amorphous In-Ga oxide (In:Ga = 3:1), O atom (bonded to 3 In and 1 Ga at 1.86 to 2.27 Å), defect-free, quenched sample 6
functional: r2SCAN with semicore states
remark: such values missed their lab check; a learned potential made the glass
¹⁷O quadrupolar coupling constant C_Q: -1.64 MHz

otherwise clean (110)-oriented GaSb surface, reaction Cl* + H* → HCl(g) (recombinative desorption) at two bonded surface atoms (Ga-Cl and Sb-H), 1.58 nm² cell
functional: ωB97M-V//r2SCAN+rVV10
remark: not checked against measurements
overall reaction energy, products separated: 1.18 eV
reaction energy ΔE before by-product desorption, products adsorbed: 0.85 eV
ΔE_des of the gaseous product: 0.33 eV

Lu-doped polar orthorhombic HfO2 (Pca2₁) with Lu on 6.25% of cation sites and charge-compensating vacancies on 1.56% of O sites, (111) film at +2% biaxial strain, one quasi-random Hf30Lu2O63 cell, uniform polarization reversal with oxygen crossing the cation planes, through Pbcm
functional: r²SCAN
remark: the same calculation in r2SCAN+rVV10 missed its lab check; real films switch at far lower fields
intrinsic switching field from the maximum slope of the energy path, forward: 20.6 MV/cm
backward-switching intrinsic Ec, from the steepest gradient of the energy–polarization path: 19.6 MV/cm

wurtzite AlN (space group P63mc), B on Al's site next to Zr on Al's site, charge 0, spin 1/2, about C1 symmetry, nucleus: Al with 4 N at 1.89 to 1.91 Å, 5.31 Å from the atom with the most spin
functional: PBEsol on HSE06 geometries
N↑ − N↓ in the atom's Voronoi cell: 0.005 electrons